DFT results

At the BEEF-vdW level, O at the F position (O_{F}) (site 2 of 3) in cryolite-type NiNa3F6 (1-in-24 replacement) shows a total magnetic moment per cell of 5.001 μ_B and a maximum local spin moment of 0.971 μ_B.
According to HSE06, orthorhombic SnSeTe in Pnma, No. 62 has a computed bandgap energy of 0.00 eV.
According to r2SCAN, Zr at the vanadium position (Zr_{V}) in cubic intermetallic VW in Pm-3m, No. 221 (1-in-16 replacement) has a cell length a of 3.084 Å, an avg. dopant–NN distance (8 neighbors) of 2.744 Å and a volume change per atom of 1.715 %.
According to SevenNet-0+D3(BJ) (machine-learned potential), Be at the Mg position (Be_{Mg}) in geikielite (TiMgO3) (1-in-8 replacement) has an energy of substitution of 1.40 eV.
At the PBEsol level, orthorhombic GaAl2Cu2NiZrSc2 in Amm2, No. 38 (remark: doubtful) shows a VRH shear modulus G of 57.36 GPa, a VRH-averaged elastic modulus E of 148.5 GPa, a Poisson's ratio (Voigt–Reuss–Hill average) of 0.294, a longitudinal wave speed c_L in a polycrystal of 5.867 km/s, a transverse wave speed c_T in a polycrystalline solid of 3.167 km/s and a Debye temperature (elastic) of 419.2 K.
At the PBEsol level, the (010) surface of HoH2O2Cl in P21/m (3.6 Å film) shows a surface energy σ of 0.32 J m⁻².
According to PBEsol, Pd at the Ir position (Pd_{Ir}) in cubic intermetallic IrRhZnGa in F-43m, No. 216 (12.5% Pd-doped) has a N(E) within ~0.4 eV of E_F of 0.274 states/eV per atom.
According to N12, tetragonal manganese gallium germanide (MnGaGe) in P4/nmm, No. 129 has a N(E) within ~0.4 eV of E_F of 0.596 states/eV per atom, a spin polarization near E_F of -43.08 % and a maximum local spin moment of 1.664 μ_B. As measured, MnGaGe (P4/nmm) has an ordered moment of 1.66 μB (Cu2Sb type, for Mn, M(I) site).
According to HISS, a neutral Sb vacancy (site 2 of 4) in In4GaAsSb4 in R3m (30-atom cell) has a N(E) within ~0.4 eV of E_F of 0.092 states/eV per atom.
According to PBEsol, a (0001) film of Rh2Co (about 13 Å thick ({111} on the underlying cubic axes)) has a computed bandgap energy of 0.00 eV.
According to r2SCAN, the (101) surface plane of tetragonal intermetallic Ba2Zn in I4/mcm, No. 140 (11.0 Å thick film) has a vacuum work function of 2.38 eV.
According to MACE-MPA-0 (machine-learned potential), S at the Se position (S_{Se}) in triclinic titanium selenide (Ti3Se) in P1, No. 1 (1-in-8 replacement) has an energy of substitution of -0.66 eV.
At the vdW-DF3-opt1 level, the (100) surface plane of orthorhombic indium gallium aluminum antimonide (In3GaAlSb5) in Imm2, No. 44 (4.5 Å thick film) (remark: doubtful: it includes the strain energy of another functional's geometry) shows a surface energy σ of 0.48 J m⁻².
According to HSE06, Pb at the Ge position (Pb_{Ge}) in kesterite ZnCu2GeTe4 (1-in-4 replacement) has a computed energy separation between the highest filled and lowest empty states of 0.396 eV.
According to r2SCAN+rVV10, vanadium at the Re position in rhombohedral lithium rhenium oxide (Li2ReO3) in R-3c, No. 167 (1-in-8 replacement) has an energy of substitution of -4.16 eV.
According to HSE06, a neutral Se monovacancy (V_{Se}) in tetragonal Hg4SSe2Te in I-42m, No. 121 (32-atom host supercell) has a computed largest E_g near the Fermi energy of 1.044 eV and a computed energy separation between the highest filled and lowest empty states of 1.044 eV.
At the r2SCAN+D4 level, the (010) surface of AgBi2O3F in P21/m (5.3 Å film) shows a computed direct gap E_g,dir of 2.148 eV.
According to SG4, a neutral N monovacancy (V_{N}) (site 3 of 4) in trigonal Al3Ga3N4P2 in P3m1, No. 156 (36-atom host supercell) has a N(E) within ~0.4 eV of E_F of 0.127 states/eV per atom.
At the PBEsol level, monoclinic CrMoAs2P2 in Cm, No. 8 shows a N(E) within ~0.4 eV of E_F of 0.388 states/eV per atom and an alloy formation enthalpy from the Cm parent compounds MoCrAs4 and MoCrP4 of 15.34 meV per atom.
At the LDA level, Au at the Co position (Au_{Co}) (next to 6 Co and 6 Ru) in rhombohedral intermetallic Ru2IrCo2 in R3m, No. 160 (25% Au-doped) (remark: doubtful) shows a total magnetic moment per cell of 2.541 μ_B.
According to SevenNet-l3i5 (machine-learned potential), Ga4AlP4Sb in Cm has a minimum optical phonon frequency ω_min at the Γ point (imaginary modes negative) of 67.46 cm^-1.
According to r2SCAN, triclinic Al4Mg4CaSrN8 in P1, No. 1 has an average electron effective mass of 0.31 m_0.
According to PBEsol, the (110) surface plane of monoclinic iron chromium selenide (FeCr2Se4) in C2/m, No. 12 (6.8 Å thick film) has a surface energy σ of 0.81 J m⁻².
At the r2SCAN+SOC level, Zr4AuSnC2 in P-6m2 shows a N(E) within ~0.4 eV of E_F of 0.490 states/eV per atom.